formula, symmetry, theory, remark, result
YNi5Zn7, Imm2, DFT-r2SCAN, -, σ_abs/V for a small spherical nanoparticle in water at λ = 400–700 nm 17 μm²/μm³; σ_abs/V for a small spherical nanoparticle in water at λ = 700–1350 nm 4.4 μm²/μm³
TaW4Ir5, P4/mmm, DFT-r2SCAN, -, maximum ρλ over the transport axes 13.3 ×10⁻¹⁶ Ω m²
half-Heusler VCoSn, F-43m, DFT-r2SCAN, -, energy above the convex hull 11 meV per atom; E_coh 4.31 eV atom⁻¹; crystal density 7.94 g/cm3; ΔH_f (incl. SOC) -0.093 eV atom⁻¹
Ag3UBr2Cl6, C2/m, r2SCAN+U, -, net magnetization 0.08 μB/atom
C10H14N2O2S, P-1, r2SCAN+rVV10, -, linear pressure coefficient of E_g -191 meV/GPa; calculated V(dE_g/dV) 2.09 eV; calculated a_V (lowest direct gap) 2.09 eV; bulk modulus 10.9 GPa
Cs2PdPoO6, P-3m1, DFT-r2SCAN, -, Cs 5p PDOS per atom integrated over occupied states 6.0; centre of gravity of the occupied Cs 5p states with respect to the top of the valence band -6.19 eV; Pd 4d PDOS per atom integrated over occupied states 7.9; centre of gravity of the occupied Pd 4d states with respect to the top of the valence band -3.34 eV; Po 6p PDOS per atom integrated over occupied states 1.4; centre of gravity of the occupied Po 6p states with respect to the top of the valence band -4.13 eV
RbLiMn2Br6, C2/c, r2SCAN+U+rVV10, -, energy above the convex hull 97 meV per atom; crystal density 3.46 g/cm3
Sr4BiO(PO4)3, P2_1/m, r2SCAN shifted to the HSE06 gap, -, "direct absorption onset at α = 1 μm⁻¹ 5.69 eV; calculated onset–gap separation (E_onset − E_gap) 0.16 eV; direct absorption onset at α = 10 μm⁻¹ 5.76 eV; α_direct at λ = 589 nm 0.00 per μm; ideal solar cell efficiency η (thickness L = 0.5 μm, direct absorption) 0.0 %"
TlCeMgCl6, P-31c, r2SCAN+U shifted to the HSE06 gap, -, ordinary index n_o at 589 nm (E ⊥ c) 1.66; refractive index n_c at 589 nm 1.65
KSmSe2, R-3m, r2SCAN+rVV10 shifted to the HSE06 gap, 4f levels left out, "direct absorption onset at α = 1 μm⁻¹ 3.37 eV; calculated onset–gap separation (E_onset − E_gap) 0.73 eV; direct absorption onset at α = 10 μm⁻¹ 3.48 eV; α_direct at λ = 589 nm 0.00 per μm; ideal solar cell efficiency η (thickness L = 0.5 μm, direct absorption) 1.4 %"
Mg8RhSn2, Immm, DFT-r2SCAN, -, zz component of the Rh electric-field-gradient tensor in its principal axis system -5.37 ×10²¹ V/m²; rhodium electric field gradient (EFG) asymmetry parameter 0.12; zz component of the Sn electric-field-gradient tensor in its principal axis system 2.49 ×10²¹ V/m²; tin electric field gradient (EFG) asymmetry parameter 0.82
La6Ir3As, P21/m, DFT-r2SCAN, -, La 5d PDOS at E_F (states/eV/La atom) 0.61; La 4f PDOS at E_F (states/eV/La atom) 0.058; Ir 5d PDOS at E_F (states/eV/Ir atom) 0.10; As 4s PDOS at E_F (states/eV/As atom) 0.010; As 4p PDOS at E_F (states/eV/As atom) 0.16